DFT results

| compound | space group | case | theory | result |
|---|---|---|---|---|
| Cu1 Mg2 O8 V2 | P2_1/c | - | Boltzmann equation in r²SCAN+U | share of the lattice thermal conductivity that is tunnelling between modes at 300 K by the Boltzmann equation in r2SCAN+U 7.58 %; mean width of the phonons, as a share of their frequency, at 300 K by the Boltzmann equation in r2SCAN+U 1.57 % |
| Ge1 In1 Se1 | R-3m | - | DFT-r2SCAN | shear modulus 16 GPa; Young's modulus 39 GPa |
| Li3 S3 Y1 | R-3 | - | DFT-r2SCAN | volume 19 Å³/atom |
| Cu3SI2 | Imm2 | - | DFT-r2SCAN | bulk modulus 52 GPa |
| Ba3 O9 W2 | R-3c | - | perturbation theory (r²SCAN) | electronic permittivity, as AMSET was given it 3.9 |
| Sc2Ti2O7 | Fd-3m | - | a fit to the RPA's screening (on r²SCAN's bands) | inverse range of the screening 1.44 Å⁻¹ |
| Ag3GeO4 | P-1 | - | evGW0 from r²SCAN | least direct gap by evGW0 1.31 eV |
| BeSnP2 | I-42d | - | DFT-HSE06 | formation energy -0.3 eV/atom |
| Sb2 Sn2 Te5 | P-3m1 | pair: Sb Sn | a learned potential, in random cells that it relaxed and DFT didn't | ordering energy by a learned potential, in cells that it relaxed and DFT didn't 11 meV per atom |
| Ag2 Be1 S4 Sn1 | I-42m | - | DFT-HSE06 | computed band gap 1.4 eV |
| Ba3 P14 | P2_1/c | - | AMSET without the carriers' screening of phonons (r²SCAN's bands fitted to HSE06's, with spin-orbit coupling) | share of polar phonons in the pure crystal's scattering of holes at 900 K 99 %; ratio of the best axis's peak power factor with holes at 900 K by AMSET to the worst axis's at that doping 1.2; peak power factor with holes at 900 K by AMSET along the best axis 1.4 μW/(cm K²); conductivity with 10¹⁹ holes per cm³ at 900 K by AMSET 1 S/cm; mobility with 10¹⁹ holes per cm³ at 900 K by AMSET 0.0 cm²/(V s) |
| Ca3Sb2O | Cmcm | - | r²SCAN+rVV10, for the best-conducting or the mean polarisation | energy of the lowest plasmon for the best-conducting or the mean polarisation 2.65 eV |
| Ge3 La1 V1 | P6_3/mmc | - | r²SCAN+rVV10 | density 6.95 g/cm³; energy above competing phases -51 meV/atom; cohesive energy 4.93 eV/atom; states at Fermi level 0.13 per eV per atom |
| Ca1 Cd4 Te5 | I-4m2 | temperature: 300 | DFT-HSE06 | lattice thermal conductivity in its best direction at 300 K by the Boltzmann equation in HSE06 3.19 W/(m K); mean lattice thermal conductivity with one isotope of each element at 300 K by the Boltzmann equation in HSE06 2.62 W/(m K); share of the heat-carrying phonons' scattering that is by four-phonon collisions at 300 K by the Boltzmann equation in HSE06 23.2 %; free path beyond which half of the heat is carried at 300 K by the Boltzmann equation in HSE06 41.0 nm; lattice thermal conductivity along a at 300 K by the Boltzmann equation in HSE06 3.19 W/(m K); lattice thermal conductivity along b at 300 K by the Boltzmann equation in HSE06 3.19 W/(m K) |
| Lu6 S1 Te2 | P2_1/c | - | DFT-PBEsol | phonon-limited resistivity at 300 K along the best direction 175.53 μΩ cm; ratio of the highest to the lowest resistivity by direction 1.31; phonon-limited resistivity at 77 K by Ziman's formula 45.14 μΩ cm; rise of the phonon-limited resistivity with temperature at 300 K 0.343 % per K; Drude lifetime of the electrons at 300 K 8.7 fs; plasma energy in PBEsol 1.65 eV |
| C2 Y3 | P-3m1 | - | DFT-r2SCAN | resistivity at 300 K of a square wire 8 nm wide in r2SCAN, with any correction for spin-orbit coupling 53.9 μΩ cm; Drude lifetime of the electrons at 300 K in r2SCAN, with any correction for spin-orbit coupling 28.1 fs; phonon-limited resistivity at 77 K by Ziman's formula in r2SCAN, with any correction for spin-orbit coupling 4.71 μΩ cm; plasma energy in r2SCAN, with any correction for spin-orbit coupling 2.03 eV; rise of the phonon-limited resistivity with temperature at 300 K in r2SCAN, with any correction for spin-orbit coupling 0.408 % per K; ratio of the highest to the lowest resistivity by direction 10.02 |
| MgHfO3 | R-3 | wavelength: 213, thickness: 1200, diameter: 40, bias: 3, gap: HSE06, bands: semilocal | HSE06, with r²SCAN's spin-orbit correction | computed band gap in the photodiode 6.75 eV |
| aluminate sodalite Ca4Al6O12Te | - | temperature: 300 | Boltzmann equation in PBEsol | mean width of the phonons, as a share of their frequency, at 300 K by the Boltzmann equation in PBEsol 2.98 % |
| Bi1 Cs2 Hg1 I6 | Fm-3m | - | r²SCAN+rVV10 | shear modulus 6 GPa; Young's modulus 17 GPa |
| NaBS2 (sodium metathioborate) | R-3c | - | Boltzmann equation in r²SCAN | mean width of the phonons, as a share of their frequency, at 300 K by the Boltzmann equation in r2SCAN 10.40 % |
| Zn8Te7S | F-43m | - | DFT-HSE06 | computed band gap 1.7 eV |
| Y4IrTe | Pnma | (100) surface | DFT-r2SCAN | surface energy 0.9 J/m2 |
| Pb2 Te3 | C2/c | - | strained cells' levels (r²SCAN, without spin-orbit coupling) | holes' deformation potential 1.7 eV |
| Ba1 Cu2 Ge1 S4 | P3_121 | - | derived from AMSET without the carriers' screening of phonons (r²SCAN's bands fitted to HSE06's, with spin-orbit coupling), and from the phonons' Boltzmann equation (r²SCAN) | peak figure of merit with electrons at 600 K for the lattice scaled from 300 K 0.411 |